Relaxed structures from a DFT study of C on B's site next to S on N's site in BN (F-43m)

They can include metastable forms and reference structures, such as a clean host or a free molecule. Learned potentials proposed many of the starting structures, and made any amorphous part.

A periodic cell (B127CN127S, charge +2), relaxed in HSE06:
256
Lattice="-7.1926 7.1926 7.1926 7.1926 -7.1926 7.1926 7.1926 7.1926 -7.1926" pbc="T T T"
B 7.171 5.387 -5.365
B 5.387 7.172 -5.365
N 4.485 4.485 -4.481
N 8.088 4.507 -4.503
N 6.291 6.291 -4.489
N 4.507 8.088 -4.503
B 3.586 3.587 -3.582
B 7.185 3.595 -3.591
B 5.384 5.385 -3.58
B 3.595 7.185 -3.591
N 4.491 2.692 -2.689
N 8.087 2.703 -2.7
N 2.691 4.491 -2.689
N 6.29 4.494 -2.694
N 4.494 6.29 -2.694
N 2.703 8.087 -2.7
B 3.6 1.797 -1.791
B 7.189 1.8 -1.798
B 10.753 1.835 -1.813
B 1.797 3.601 -1.791
B 5.392 3.594 -1.792
B 8.981 3.607 -1.802
B 3.593 5.392 -1.792
B 7.19 5.396 -1.794
B 1.799 7.189 -1.798
B 5.396 7.19 -1.794
B 3.607 8.981 -1.802
B 1.834 10.753 -1.813
N 4.496 0.898 -0.896
N 8.09 0.901 -0.901
N 11.655 0.936 -0.908
N 2.698 2.698 -0.892
N 6.293 2.697 -0.898
N 9.878 2.71 -0.903
N 0.898 4.497 -0.896
N 4.495 4.495 -0.896
N 8.089 4.499 -0.9
N 2.697 6.293 -0.898
N 6.293 6.293 -0.898
N 0.9 8.091 -0.901
N 4.499 8.089 -0.9
N 2.71 9.879 -0.903
N 0.935 11.655 -0.908
N 0.901 0.901 -0.85
B 3.611 0.005 0.005
B 10.76 0.002 0.002
B 1.832 1.832 0.031
B 5.399 1.799 0.002
B 8.984 1.801 -0.004
B 0.004 3.612 0.005
B 3.603 3.603 0.006
B 7.193 3.597 -0.002
B 1.799 5.399 0.002
B 5.395 5.395 0
B 3.596 7.193 -0.002
B 7.192 7.192 -0.001
B 1.801 8.984 -0.004
B 0.002 10.761 0.002
C 0.104 0.104 0.104
N 4.496 -0.896 0.898
N 8.09 -0.901 0.901
N 11.655 -0.908 0.936
N 0.901 -0.85 0.901
N -0.85 0.901 0.901
N 2.709 0.909 0.909
N 6.295 0.897 0.897
N 9.888 0.898 0.898
N 0.909 2.709 0.909
N 4.5 2.701 0.902
N 8.093 2.695 0.895
N -0.896 4.497 0.898
N 2.701 4.5 0.902
N 6.296 4.496 0.899
N 0.897 6.295 0.897
N 4.496 6.296 0.899
N -0.901 8.091 0.901
N 2.695 8.093 0.895
N 0.898 9.888 0.898
N -0.908 11.655 0.936
B 3.6 -1.79 1.797
B 7.189 -1.798 1.799
B 10.753 -1.812 1.834
B 1.832 0.031 1.832
B 5.399 0.002 1.799
B 8.984 -0.004 1.801
B 0.031 1.832 1.832
B 3.612 1.81 1.81
B 7.195 1.792 1.792
B 10.791 1.794 1.794
B -1.791 3.601 1.797
B 1.809 3.612 1.81
B 5.4 3.597 1.795
B 8.999 3.589 1.787
B 0.002 5.399 1.799
B 3.597 5.4 1.795
B 7.198 5.391 1.788
B -1.798 7.189 1.799
B 1.791 7.196 1.792
B 5.39 7.199 1.788
B -0.004 8.984 1.801
B 3.588 8.999 1.787
B -1.813 10.753 1.834
B 1.794 10.792 1.794
N 4.491 -2.689 2.691
N 8.087 -2.7 2.703
N 2.698 -0.892 2.698
N 6.293 -0.898 2.697
N 9.878 -0.903 2.71
N 0.909 0.909 2.709
N 4.5 0.902 2.701
N 8.093 0.895 2.695
N -0.892 2.698 2.698
N 2.705 2.705 2.705
N 6.298 2.69 2.69
N 9.899 2.69 2.69
N -2.689 4.491 2.691
N 0.902 4.5 2.701
N 4.499 4.499 2.698
N 8.102 4.488 2.686
N -0.898 6.293 2.697
N 2.689 6.298 2.69
N 6.295 6.295 2.693
N -2.701 8.087 2.703
N 0.895 8.093 2.695
N 4.488 8.102 2.686
N -0.904 9.879 2.71
N 2.69 9.899 2.69
B 3.586 -3.582 3.587
B 7.185 -3.591 3.595
B 1.797 -1.79 3.6
B 5.392 -1.792 3.594
B 8.981 -1.801 3.607
B 0.004 0.005 3.612
B 3.603 0.006 3.603
B 7.193 -0.002 3.597
B -1.791 1.797 3.6
B 1.809 1.81 3.612
B 5.4 1.795 3.597
B 8.999 1.787 3.589
B -3.582 3.587 3.587
B 0.006 3.603 3.603
B 3.601 3.601 3.601
B 7.207 3.567 3.567
B -1.793 5.392 3.594
B 1.795 5.4 3.597
B 5.396 5.397 3.574
B -3.591 7.185 3.595
B -0.002 7.193 3.597
B 3.567 7.207 3.567
B -1.802 8.981 3.607
B 1.787 8.999 3.589
N 4.485 -4.48 4.485
N 8.088 -4.502 4.507
N 2.691 -2.689 4.491
N 6.29 -2.694 4.494
N 0.898 -0.896 4.496
N 4.495 -0.896 4.495
N 8.089 -0.9 4.499
N -0.896 0.898 4.496
N 2.701 0.902 4.5
N 6.296 0.899 4.496
N -2.689 2.692 4.491
N 0.902 2.701 4.5
N 4.499 2.698 4.499
N 8.102 2.686 4.488
N -4.481 4.485 4.485
N -0.896 4.495 4.495
N 2.698 4.499 4.499
N 6.304 4.472 4.472
N -2.695 6.29 4.494
N 0.898 6.296 4.496
N 4.471 6.305 4.472
N -4.503 8.088 4.507
N -0.9 8.089 4.499
N 2.686 8.102 4.488
B 7.34 5.261 5.261
B 5.261 7.34 5.261
B 7.171 -5.365 5.387
B 5.384 -3.579 5.385
B 3.593 -1.792 5.392
B 7.19 -1.794 5.396
B 1.799 0.002 5.399
B 5.395 0 5.395
B 0.002 1.799 5.399
B 3.597 1.795 5.4
B 7.198 1.788 5.391
B -1.793 3.594 5.392
B 1.795 3.597 5.4
B 5.396 3.574 5.396
B -3.58 5.385 5.385
B 0 5.395 5.395
B 3.574 5.397 5.397
B -5.365 7.172 5.387
B -1.794 7.19 5.396
B 1.788 7.199 5.391
N 6.291 -4.488 6.291
N 4.494 -2.694 6.29
N 2.697 -0.898 6.293
N 6.293 -0.898 6.293
N 0.897 0.897 6.295
N 4.496 0.899 6.296
N -0.898 2.697 6.293
N 2.689 2.69 6.298
N 6.295 2.694 6.295
N -2.695 4.494 6.29
N 0.898 4.496 6.296
N 4.471 4.472 6.304
N -4.489 6.291 6.291
N -0.899 6.293 6.293
N 2.693 6.295 6.295
S 6.298 6.298 6.298
B 5.387 -5.365 7.172
B 3.595 -3.591 7.185
B 1.799 -1.798 7.189
B 5.396 -1.794 7.19
B 3.596 -0.002 7.193
B 7.192 -0.001 7.192
B -1.798 1.8 7.189
B 1.791 1.792 7.196
B 5.39 1.788 7.198
B -3.591 3.595 7.185
B -0.002 3.597 7.193
B 3.567 3.567 7.207
B -5.365 5.387 7.172
B -1.794 5.396 7.19
B 1.788 5.391 7.198
B -0.001 7.192 7.192
B 5.261 5.261 7.34
N 4.507 -4.502 8.088
N 2.703 -2.7 8.087
N 0.9 -0.901 8.09
N 4.499 -0.9 8.089
N -0.901 0.901 8.09
N 2.695 0.895 8.093
N -2.701 2.703 8.087
N 0.895 2.695 8.093
N 4.488 2.686 8.102
N -4.503 4.507 8.088
N -0.9 4.499 8.089
N 2.686 4.488 8.102
B 3.607 -1.801 8.981
B 1.801 -0.004 8.984
B -0.004 1.801 8.984
B 3.588 1.787 8.999
B -1.802 3.607 8.981
B 1.787 3.589 8.999
N 2.71 -0.903 9.879
N 0.898 0.898 9.888
N -0.904 2.71 9.879
N 2.69 2.69 9.899
B 1.834 -1.812 10.753
B 0.002 0.002 10.76
B -1.813 1.835 10.753
B 1.794 1.794 10.792
N 0.935 -0.908 11.655
N -0.908 0.936 11.655

A periodic cell (B127CN127S, charge +1, net moment 1 μB), relaxed in HSE06:
256
Lattice="-7.1926 7.1926 7.1926 7.1926 -7.1926 7.1926 7.1926 7.1926 -7.1926" pbc="T T T"
C 6.947 6.947 -6.947
N 8.033 6.264 -6.263
N 6.264 8.033 -6.263
B 7.166 5.351 -5.351
B 5.351 7.166 -5.351
N 4.489 4.488 -4.488
N 8.086 4.48 -4.48
N 6.28 6.279 -4.471
N 4.481 8.086 -4.48
B 3.594 3.594 -3.594
B 7.189 3.585 -3.585
B 10.78 3.603 -3.603
B 5.384 5.384 -3.579
B 8.984 5.392 -3.592
B 3.585 7.189 -3.585
B 7.186 7.186 -3.584
B 5.392 8.984 -3.592
B 3.603 10.78 -3.603
N 4.5 2.697 -2.697
N 8.091 2.693 -2.693
N 11.677 2.705 -2.705
N 2.697 4.5 -2.697
N 6.293 4.49 -2.69
N 9.885 4.499 -2.699
N 4.491 6.293 -2.69
N 8.09 6.293 -2.695
N 2.693 8.091 -2.693
N 6.293 8.09 -2.695
N 4.499 9.885 -2.699
N 2.705 11.677 -2.705
B 3.618 1.802 -1.802
B 7.193 1.796 -1.796
B 10.78 1.804 -1.804
B 1.802 3.618 -1.802
B 5.4 3.597 -1.793
B 8.988 3.597 -1.798
B 3.597 5.399 -1.793
B 7.192 5.393 -1.794
B 1.796 7.193 -1.796
B 5.393 7.192 -1.794
B 3.597 8.988 -1.798
B 1.804 10.78 -1.804
S 0.905 0.904 -0.904
N 4.501 0.9 -0.899
N 8.092 0.899 -0.898
N 11.685 0.899 -0.899
N 2.741 2.741 -0.892
N 6.295 2.697 -0.896
N 9.889 2.697 -0.9
N 0.9 4.5 -0.899
N 4.51 4.51 -0.895
N 8.092 4.495 -0.898
N 2.697 6.295 -0.896
N 6.297 6.297 -0.897
N 0.899 8.092 -0.899
N 4.495 8.092 -0.898
N 2.697 9.889 -0.9
N 0.899 11.685 -0.899
B 3.616 0 0
B 7.193 0.001 -0.001
B 10.776 -0.007 0.007
B 5.402 1.802 0.004
B 8.989 1.797 -0.001
B 12.573 1.796 -0.015
B 0.001 3.616 0
B 3.628 3.628 0.007
B 7.195 3.596 0.001
B 10.787 3.595 -0.005
B 1.802 5.402 0.004
B 5.403 5.403 0.002
B 0.001 7.193 -0.001
B 3.596 7.195 0.001
B 1.797 8.989 -0.001
B -0.007 10.776 0.007
B 3.595 10.787 -0.005
B 1.797 12.573 -0.015
B 1.925 1.925 0.109
N 4.497 -0.898 0.898
N 8.09 -0.896 0.896
N 11.664 -0.913 0.913
N 2.731 0.911 0.93
N 6.295 0.901 0.9
N 9.888 0.897 0.9
N 0.911 2.731 0.93
N 4.508 2.706 0.907
N 8.093 2.694 0.897
N 11.696 2.685 0.897
N -0.898 4.497 0.898
N 2.706 4.508 0.907
N 6.298 4.498 0.901
N 9.893 4.489 0.895
N 0.901 6.295 0.9
N 4.498 6.298 0.901
N -0.896 8.09 0.896
N 2.694 8.093 0.897
N 0.897 9.888 0.9
N 4.49 9.893 0.895
N -0.913 11.664 0.913
N 2.685 11.695 0.897
B 3.592 -1.794 1.794
B 7.191 -1.79 1.79
B 10.772 -1.808 1.808
B 1.797 0.016 1.812
B 5.399 0.003 1.8
B 8.987 0 1.799
B 0.016 1.796 1.813
B 3.626 1.808 1.825
B 7.195 1.799 1.8
B 10.785 1.792 1.8
B -1.794 3.592 1.794
B 1.808 3.626 1.825
B 5.404 3.603 1.805
B 8.993 3.588 1.791
B 0.003 5.399 1.8
B 3.603 5.404 1.805
B 7.196 5.393 1.794
B -1.79 7.191 1.79
B 1.799 7.194 1.8
B 5.393 7.196 1.794
B 0 8.987 1.799
B 3.588 8.993 1.791
B -1.808 10.771 1.808
B 1.792 10.784 1.8
N 4.488 -2.691 2.691
N 8.088 -2.683 2.683
N 2.685 -0.897 2.69
N 6.292 -0.895 2.694
N 9.882 -0.9 2.702
N 0.899 0.899 2.701
N 4.506 0.902 2.708
N 8.091 0.899 2.698
N -0.897 2.685 2.69
N 2.705 2.705 2.708
N 6.298 2.701 2.703
N 9.892 2.692 2.694
N -2.691 4.488 2.691
N 0.902 4.506 2.708
N 4.502 4.502 2.705
N 8.095 4.485 2.687
N -0.895 6.292 2.694
N 2.701 6.298 2.703
N 6.295 6.295 2.695
N -2.683 8.088 2.683
N 0.9 8.091 2.698
N 4.485 8.095 2.687
N -0.9 9.882 2.702
N 2.692 9.892 2.694
B 7.186 -3.564 3.564
B 5.388 -1.789 3.59
B 8.986 -1.793 3.595
B 3.595 0.005 3.598
B 7.192 0.002 3.597
B 1.804 1.804 3.605
B 5.402 1.8 3.605
B 8.991 1.795 3.596
B 0.005 3.595 3.598
B 3.603 3.603 3.606
B 7.197 3.594 3.598
B -1.789 5.388 3.59
B 1.8 5.402 3.605
B 5.399 5.399 3.601
B 9.001 5.368 3.567
B -3.564 7.186 3.564
B 0.002 7.192 3.597
B 3.595 7.197 3.598
B -1.793 8.986 3.595
B 1.796 8.991 3.596
B 5.368 9.001 3.567
N 8.085 -4.452 4.452
N 6.285 -2.685 4.487
N 4.49 -0.895 4.492
N 8.089 -0.897 4.496
N 2.697 0.9 4.496
N 6.296 0.9 4.499
N 0.9 2.697 4.496
N 4.499 2.699 4.501
N 8.093 2.697 4.496
N -0.895 4.489 4.492
N 2.699 4.499 4.501
N 6.295 4.503 4.507
N -2.685 6.285 4.487
N 0.9 6.296 4.499
N 4.503 6.295 4.508
N 8.104 6.263 4.462
N -4.451 8.085 4.452
N -0.897 8.089 4.496
N 2.697 8.093 4.496
N 6.263 8.103 4.462
B 7.084 -5.268 5.268
B -5.267 7.084 5.268
B 5.368 -3.567 5.385
B 3.588 -1.791 5.393
B 7.189 -1.791 5.391
B 1.797 0.001 5.397
B 5.393 0.002 5.394
B 0.001 1.797 5.397
B 3.597 1.798 5.397
B 7.194 1.796 5.396
B -1.791 3.588 5.393
B 1.798 3.597 5.397
B 5.392 3.592 5.401
B -3.567 5.368 5.384
B 0.002 5.393 5.394
B 3.592 5.392 5.401
B 7.208 5.38 5.396
B -1.791 7.189 5.391
B 1.796 7.194 5.396
B 5.38 7.208 5.396
N 6.263 -4.462 6.282
N 4.485 -2.687 6.29
N 2.694 -0.897 6.293
N 6.293 -0.898 6.292
N 0.899 0.899 6.294
N 4.495 0.898 6.293
N -0.897 2.694 6.293
N 2.693 2.693 6.294
N 6.293 2.695 6.295
N -2.687 4.485 6.29
N 0.898 4.495 6.293
N 4.481 4.48 6.3
N -4.462 6.263 6.282
N -0.898 6.292 6.292
N 2.695 6.293 6.295
N 6.264 6.264 6.352
B 1.799 -1.8 7.191
B 5.393 -1.794 7.19
B 0.001 0.001 7.192
B 3.596 -0.001 7.191
B -1.8 1.799 7.191
B 1.796 1.796 7.192
B 5.393 1.794 7.193
B -0.001 3.596 7.191
B 3.585 3.585 7.196
B -1.794 5.393 7.189
B 1.794 5.393 7.193
B 5.351 5.351 7.219
N 0.901 -0.9 8.091
N 4.498 -0.901 8.087
N -0.9 0.901 8.091
N 2.697 0.897 8.09
N 0.897 2.697 8.09
N 4.49 2.69 8.093
N -0.901 4.498 8.087
N 2.69 4.49 8.093
B 3.603 -1.805 8.982
B 1.802 -0.004 8.983
B -0.004 1.802 8.983
B 3.597 1.793 8.986
B -1.805 3.603 8.982
B 1.793 3.597 8.986
N 2.706 -0.907 9.877
N 0.9 0.9 9.885
N -0.907 2.706 9.877
N 2.697 2.697 9.885
B 0.001 0 10.769
B 1.802 1.802 10.768

A periodic cell (B127CN127S, charge +2), relaxed in DD-r2SCAN (22.4% exact exchange):
256
Lattice="-7.1836 7.1836 7.1836 7.1836 -7.1836 7.1836 7.1836 7.1836 -7.1836" pbc="T T T"
B 7.161 5.38 -5.357
B 5.379 7.162 -5.357
N 4.478 4.48 -4.474
N 8.077 4.502 -4.496
N 6.282 6.284 -4.482
N 4.501 8.078 -4.496
B 3.581 3.582 -3.577
B 7.175 3.591 -3.585
B 5.377 5.378 -3.574
B 3.59 7.176 -3.585
N 4.484 2.688 -2.685
N 8.076 2.7 -2.696
N 2.687 4.485 -2.685
N 6.281 4.489 -2.69
N 4.488 6.283 -2.69
N 2.699 8.077 -2.696
B 3.595 1.795 -1.787
B 7.179 1.798 -1.795
B 10.738 1.833 -1.81
B 1.794 3.596 -1.787
B 5.385 3.589 -1.789
B 8.969 3.603 -1.799
B 3.588 5.386 -1.789
B 7.18 5.39 -1.791
B 1.796 7.181 -1.795
B 5.388 7.182 -1.791
B 3.602 8.97 -1.799
B 1.832 10.74 -1.81
N 4.49 0.897 -0.894
N 8.08 0.9 -0.899
N 11.64 0.935 -0.907
N 2.694 2.695 -0.89
N 6.285 2.694 -0.896
N 9.865 2.707 -0.902
N 0.896 4.491 -0.894
N 4.489 4.49 -0.894
N 8.078 4.494 -0.898
N 2.693 6.286 -0.896
N 6.285 6.286 -0.896
N 0.899 8.081 -0.899
N 4.493 8.079 -0.898
N 2.706 9.867 -0.902
N 0.934 11.641 -0.907
N 0.899 0.901 -0.848
B 3.607 0.005 0.006
B 7.182 0 0
B 10.746 0.003 0.003
B 1.829 1.831 0.032
B 5.392 1.797 0.003
B 8.972 1.799 -0.003
B 0.004 3.608 0.006
B 3.598 3.599 0.008
B 7.183 3.592 -0.001
B 1.796 5.393 0.003
B 5.388 5.389 0.001
B 3.591 7.184 -0.001
B 7.182 7.183 0
B 1.798 8.973 -0.003
B 0.002 10.747 0.003
C 0.103 0.104 0.105
N 4.49 -0.894 0.898
N 8.08 -0.899 0.9
N 11.64 -0.907 0.935
N 0.899 -0.848 0.901
N -0.849 0.901 0.901
N 2.705 0.909 0.909
N 6.287 0.897 0.897
N 9.875 0.897 0.897
N 0.908 2.706 0.909
N 4.494 2.698 0.902
N 8.083 2.692 0.895
N -0.896 4.491 0.898
N 2.697 4.495 0.902
N 6.287 4.491 0.899
N 0.896 6.288 0.897
N 4.49 6.288 0.898
N -0.9 8.081 0.9
N 2.691 8.084 0.895
N 0.896 9.876 0.897
N -0.909 11.641 0.935
B 3.595 -1.788 1.795
B 7.179 -1.796 1.798
B 10.738 -1.81 1.833
B 1.829 0.032 1.831
B 5.392 0.002 1.798
B 8.972 -0.004 1.8
B 0.031 1.831 1.831
B 3.607 1.808 1.809
B 7.186 1.79 1.79
B 10.778 1.792 1.792
B -1.789 3.596 1.795
B 1.807 3.608 1.809
B 5.393 3.593 1.794
B 8.987 3.584 1.785
B 0.001 5.393 1.798
B 3.592 5.394 1.794
B 7.189 5.384 1.786
B -1.797 7.181 1.798
B 1.789 7.187 1.79
B 5.383 7.19 1.786
B -0.005 8.973 1.8
B 3.583 8.989 1.785
B -1.811 10.74 1.833
B 1.791 10.779 1.792
N 4.484 -2.685 2.689
N 8.076 -2.697 2.701
N 2.694 -0.89 2.695
N 6.285 -0.896 2.695
N 9.865 -0.902 2.708
N 0.908 0.909 2.706
N 4.494 0.902 2.699
N 8.083 0.894 2.692
N -0.891 2.695 2.695
N 2.701 2.702 2.703
N 6.29 2.687 2.687
N 9.886 2.686 2.687
N -2.686 4.485 2.689
N 0.901 4.495 2.699
N 4.493 4.494 2.696
N 8.091 4.482 2.684
N -0.898 6.286 2.695
N 2.686 6.291 2.687
N 6.287 6.288 2.691
N -2.698 8.077 2.701
N 0.893 8.084 2.692
N 4.481 8.092 2.684
N -0.903 9.867 2.708
N 2.685 9.887 2.687
B 3.581 -3.577 3.583
B 7.175 -3.585 3.591
B 1.794 -1.788 3.597
B 5.385 -1.789 3.59
B 8.969 -1.799 3.604
B 0.004 0.005 3.608
B 3.598 0.007 3.6
B 7.183 -0.002 3.593
B -1.789 1.795 3.597
B 1.807 1.808 3.609
B 5.393 1.793 3.594
B 8.987 1.785 3.585
B -3.578 3.582 3.583
B 0.006 3.599 3.6
B 3.596 3.598 3.598
B 7.197 3.563 3.563
B -1.791 5.386 3.59
B 1.792 5.394 3.594
B 5.389 5.39 3.57
B -3.587 7.176 3.591
B -0.003 7.184 3.593
B 3.562 7.198 3.563
B -1.8 8.97 3.604
B 1.784 8.989 3.585
N 4.478 -4.474 4.48
N 8.077 -4.497 4.502
N 2.687 -2.685 4.486
N 6.281 -2.691 4.49
N 0.896 -0.894 4.492
N 4.489 -0.894 4.49
N 8.078 -0.899 4.494
N -0.896 0.898 4.492
N 2.697 0.902 4.496
N 6.287 0.898 4.491
N -2.686 2.688 4.486
N 0.901 2.698 4.496
N 4.493 2.696 4.495
N 8.091 2.683 4.483
N -4.475 4.48 4.48
N -0.896 4.49 4.49
N 2.695 4.494 4.495
N 6.297 4.467 4.467
N -2.692 6.283 4.49
N 0.897 6.288 4.491
N 4.466 6.298 4.467
N -4.498 8.078 4.502
N -0.9 8.079 4.494
N 2.682 8.092 4.483
B 7.33 5.255 5.256
B 5.254 7.331 5.256
B 7.161 -5.357 5.381
B 5.377 -3.574 5.378
B 3.588 -1.789 5.386
B 7.18 -1.792 5.39
B 1.796 0.002 5.393
B 5.388 0.001 5.39
B 0.001 1.797 5.393
B 3.592 1.793 5.395
B 7.189 1.786 5.385
B -1.791 3.589 5.386
B 1.792 3.593 5.395
B 5.389 3.57 5.391
B -3.575 5.378 5.378
B -0.001 5.389 5.39
B 3.569 5.39 5.391
B -5.358 7.162 5.381
B -1.793 7.181 5.39
B 1.785 7.19 5.385
N 6.282 -4.483 6.284
N 4.488 -2.691 6.283
N 2.693 -0.896 6.286
N 6.285 -0.897 6.286
N 0.896 0.897 6.288
N 4.49 0.898 6.289
N -0.898 2.694 6.286
N 2.686 2.687 6.291
N 6.287 2.691 6.288
N -2.692 4.489 6.283
N 0.897 4.491 6.289
N 4.466 4.467 6.298
N -4.484 6.284 6.284
N -0.898 6.286 6.286
N 2.689 6.288 6.288
S 6.291 6.292 6.292
B 5.379 -5.357 7.163
B 3.59 -3.585 7.177
B 1.796 -1.796 7.181
B 5.388 -1.792 7.182
B 3.591 -0.002 7.185
B 7.182 -0.001 7.184
B -1.797 1.798 7.181
B 1.789 1.79 7.188
B 5.383 1.786 7.191
B -3.587 3.591 7.177
B -0.003 3.592 7.185
B 3.562 3.563 7.199
B -5.358 5.38 7.163
B -1.793 5.389 7.182
B 1.785 5.384 7.191
B 5.254 5.255 7.331
N 4.501 -4.497 8.078
N 2.699 -2.697 8.077
N 0.899 -0.899 8.081
N 4.493 -0.899 8.079
N -0.9 0.9 8.081
N 2.691 0.894 8.084
N -2.698 2.7 8.077
N 0.893 2.692 8.084
N 4.481 2.683 8.093
N -4.498 4.502 8.078
N -0.9 4.494 8.079
N 2.682 4.482 8.093
B 3.602 -1.799 8.97
B 1.798 -0.004 8.973
B -0.005 1.799 8.973
B 3.583 1.785 8.989
B -1.8 3.603 8.97
B 1.784 3.584 8.989
N 2.706 -0.902 9.867
N 0.896 0.897 9.877
N -0.903 2.707 9.867
N 2.685 2.686 9.888
B 1.832 -1.81 10.74
B 0.002 0.003 10.747
B -1.811 1.833 10.74
B 1.791 1.792 10.779
N 0.934 -0.907 11.642
N -0.909 0.935 11.642
